r²SCAN+rVV10 gives the band of the antisymmetric Si-O stretch of O bonded to C and Si (mixed with the O-C stretch of CH3 bonded to O; one mode per cell) at the reacting site after the step O-H* + SiPh(OMe)3 → O-SiPh(OMe)2* + MeOH on (101)-oriented alpha-cristobalite SiO2 with 4.9 Q3 Si-OH surface sites per nm² (1.6 nm² cell) (remark: the product may have lower forms) an avg. bond length (stretching bonds) of 1.639 angstrom, an axial component of the bond's Cartesian interatomic force constant of 23.8 eV/Å² and a relative weight of the specified vibration in the band of 59 %.

RPBE predicts that a Si dangling bond bonded to two Si atoms and one Ge atom near the SiO2/strained Si0.5Ge0.5(001) interface, Si0.5Ge0.5 at the in-plane lattice constant of Si (0.8 Å into the Si0.5Ge0.5 from interface 2, total charge 0, reaction: Si• + NH3 → Si-NH2 + H) (remark: one path at one site in one model; the bonds that change differ from those named; the released atom ends up bonded, not free; not checked against measurements) has an E_TS − E_FS of 0.73 eV.

HSE06 on r²SCAN geometries gives an In atom (bonded to 6 O at 2.09 to 2.33 Å) in amorphous In-Ga oxide (In:Ga = 1:1) (defect-free, quenched sample 5) (remark: such values missed their lab check, which had only other elements; a learned potential made the glass) a ¹¹⁵In nuclear quadrupole coupling constant (C_Q) of 185 MHz.

PBEsol predicts that the band of the antisymmetric C-H stretch of CH3 bonded to N (the lower in wavenumber of 2 such; one mode per cell) at the reacting site after the step SiMe3(NMe2) → SiMe3* + NMe2* on clean h-La2O3(0001) surface (1.2 nm² cell) (remark: not checked against measurements; the product may have lower forms) has a per-cell infrared absorption intensity for light polarized normal to the surface of 17 km/mol.

r²SCAN ΔSCF on r²SCAN+rVV10 geometries gives a Cl atom (bonded to B; accepting 2 H bonds from O; one of 3 alike) of intact adsorbed BCl3 on hydroxylated (111) surface of MgO with a bridging OH coverage of 13.1 nm⁻² (coverage 1.09 per nm²) (remark: its lab check passed, but had no case like this; a bond of the surface opens) a Cl 2p3/2 BE (vs. E_vac of the adsorbate-free surface, one-point calibration to experiment) of 201.70 eV.

DD-PBE0 on HSE06 geometries predicts that interstitial Rh in monoclinic HfO2 (P21/c) (charge +2, spin 1/2, about Ci symmetry, nucleus: Hf with 7 O at 2.04 to 2.25 Å and 1 Rh at 2.57 Å, 2.57 Å from the atom with the most spin, mean of 2 alike) (remark: hardly checked against measurements for such a metal; the isotropic part lacks core polarization) has a ¹⁷⁷Hf Fermi contact hyperfine interaction of -2.62 MHz and a ¹⁷⁷Hf dipolar HFC A_dip (A∥ = A_iso + 2A_dip) of 0.49 MHz.

harmonic transition-state theory on optB88-vdW//rev-vdW-DF2 predicts that the surface reaction Ir(CH2CHCH2)(CO)3(ads) → Ir(CO)3(ads) + CH2CHCH2(ads) on Ir(111) at an initial CH2CHCH2 coverage of 3.1 nm⁻² (1.61 nm² cell) (remark: the same calculation in rev-vdW-DF2 missed its lab check on clean surfaces' barriers; a bond is so stretched that an adsorbate may be little more than its pieces; a ligand is bound by another atom than usual; the barrier may be far too high, as the path may not begin at the reactant's lowest pose; may be too fast, as any rise to the separated fragments isn't counted) has a base-10 logarithm of the forward reaction rate constant in s⁻¹ at 200 °C of 7.4, a base-10 logarithm of the forward reaction rate constant in s⁻¹ at 300 °C of 8.6 and a base-10 logarithm of the forward reaction rate constant in s⁻¹ at 400 °C of 9.4.

PBEsol on r²SCAN geometries predicts that Be on Mo's site in amorphous MoN (mean over sites) (remark: not checked against measurements; a learned potential made the glass; some hops differ from the host atom's; only 1 site gave a value; sites were chosen for an easy hop of the host's atom) has an E_bind to an adjacent Mo vacancy (> 0 for attraction) of 0.64 eV and a vacancy-hop activation energy relative to Mo self-diffusion (migration barrier difference minus binding energy) of -0.99 eV.